polar orthorhombic (Pca21) ZrO2 with Sr on 3.12% of the cation sites and Ta on 6.25% of the cation sites, stress-free, one quasi-random Zr29Ta2SrO64 cell, single domain, axis 1 the long one and 3 along the polarization as counted from fluorite / GGA-PBEsol (remark: not checked against measurements) / piezoelectric constant e33: -1.54 C/m² / piezoelectric constant e31: -1.71 C/m² / piezoelectric constant e32: -1.75 C/m² / piezoelectric constant e15: -0.24 C/m² / piezoelectric constant e24: 0.82 C/m²
α-quartz silicon(IV) oxide (P3<sub>2</sub>21), cadmium replacing silicon (CdSi), ground-state structure at each charge state q / DD-r²SCAN (remark: a doubtful state; depends on the cell's size; not checked against measurements) / relaxation volume (charge 0): -2.4 Å³ / slope of the formation energy with tensile biaxial strain in the (001) plane (charge 0): 61 meV/% / slope of the formation energy with tensile strain under uniaxial stress along [100] (charge 0, minimum over orientations): -81 meV/% / slope of the formation energy with tensile strain under uniaxial stress along [100] (charge 0, maximum over orientations): 176 meV/%
zinc-blende boron monoarsenide, oxygen interstitial defect (O<sub>i</sub>), electrically neutral / HSE06 (partly with r²SCAN force constants) + T-matrix and Boltzmann transport (remark: the same calculation in r2SCAN missed its lab check; from a small supercell, whose images affect the defect strongly; rough, as an atom is too loosely held to be harmonic) / threshold defect concentration (lowering the lattice thermal conductivity at 300 K by 10%): 8.5e+17 cm⁻³ / threshold defect concentration (lowering the lattice thermal conductivity at 300 K by 50%): 9e+18 cm⁻³
MoF adsorbed on Mo(110) precovered with 8.0 N per nm², 1.12 nm² cell / r²SCAN+rVV10//rev-vdW-DF2 (remark: the same calculation in rev-vdW-DF2 missed its lab check on clean surfaces) / formation energy (against Mo(s), HF(g) and H2(g)): -1.03 eV / change in adsorption energy from the clean surface (positive if weaker): -0.62 eV
polar Pca2₁ phase of Hf<sub>0.5</sub>Zr<sub>0.5</sub>O<sub>2</sub> with 9.38 cat.% Ni and compensating vacancies on 4.69% of O sites, fully relaxed, one Zr<sub>15</sub>Hf<sub>14</sub>Ni<sub>3</sub>O<sub>61</sub> special quasirandom structure (SQS), single-domain, x_1 along the long axis and x_3 along P, with P referenced to fluorite / HSE (remark: not checked against measurements) / piezoelectric constant e33: -0.66 C/m² / piezoelectric constant e31: -0.48 C/m² / piezoelectric constant e32: -0.70 C/m² / piezoelectric constant e15: 0.03 C/m² / piezoelectric constant e24: 0.93 C/m²
diamond cubic Si (Fd-3m), Hf migration by the interstitial mechanism, path: the lowest for long-range travel, charge +1 / r²SCAN (remark: a change of spin could lower the barrier) / migration barrier: 2.47 eV
perovskite modification of BaTiO<sub>3</sub>, pseudomorphic (111) layer on SrRuO<sub>3</sub>, R3m symmetry / r²SCAN+rVV10 (remark: not checked against measurements) / share of O in the valence band edge: 0.99 / share of Ti in the conduction band edge: 0.91 / share of O in the conduction band edge: 0.07
hexagonal cobalt metal (Co) (P6<sub>3</sub>/mmc) / r²SCAN on rescaled PBEsol geometries (remark: not checked against measurements) / bulk ballistic conductance per area at 300 K (along [1-100]): 1.03 ×10¹⁵ S/m²
bcc W(110)/W(110) interface with 7 × 10¹⁴ B atoms/cm² between the two sides, bottom layer named first, in-plane close-packed directions parallel / r²SCAN (remark: this method missed its lab check; an idealized interface; the parted faces rebuild) / work of separation (at the weakest cut): 6.18 J/m²
monoclinic zirconium(IV) oxide, rhenium replacing zirconium (ReZr), total spin moment of 1 μB in the -2 charge state and 0 μB in the -3 charge state / HSE (remark: one charge is never the lowest (negative U); the spin is unsure; the host also self-traps holes; such energies were too low in their lab check) / vertical emission energy if radiative (hole capture at charge -3): 3.82 eV
an isolated pair of neutral Xe and Au atoms, lowest electronic state found, head-on collision, by centre-of-mass energy / scalar-relativistic MP2 (remark: not checked against measurements; less sure, as one determinant describes the pair poorly) / distance of closest approach (at 1000 eV): 0.779 Å
zinc-blende AlAs (F-43m), Zn on Al's site, charge -1, no free-carrier scattering, 1e20 defects/cm³ / HSE06 (partly with r²SCAN force constants) + T-matrix and Boltzmann transport (remark: the same calculation in r2SCAN missed its lab check on dopants that give free carriers; the defect's scattering is probably a little low) / reduction of the lattice thermal conductivity at 300 K: 51 % / added thermal resistivity at 300 K: 10 m K/kW